Computed values

* triclinic Cu1 O6 Y3 in P-1, H interstitial: HSE06 donor level (+1/0) above E_v 0.97 eV, donor level (+1/0) below E_c 1.29 eV
* VO(PO4) in P4/n, O vacancy, site 2c at 0.25 0.25 0.75: r2SCAN+rVV10 with HSE06 band edges (remark: further charges may be stable) double donor level (+2/+1) above E_v 1.38 eV, double donor level (+2/+1) below E_c 1.72 eV
* ilmenite-type LiNbO3, vacancy on the Nb sublattice: HSE06 triple donor level (+3/+2) above E_v 0.98 eV, triple donor level (+3/+2) below E_c 4.52 eV, acceptor level (0/−1) above E_v 2.72 eV, acceptor level (0/−1) below E_c 2.78 eV, double acceptor level (−1/−2) above E_v 2.87 eV, double acceptor level (−1/−2) below E_c 2.63 eV
* tetragonal ordered Ge0.25Si0.75 in P-4m2, Ge-site P: r2SCAN with HSE06 band edges (remark: further charges may be stable) donor level (+1/0) above E_v 0.90 eV, donor level (+1/0) below E_c 0.03 eV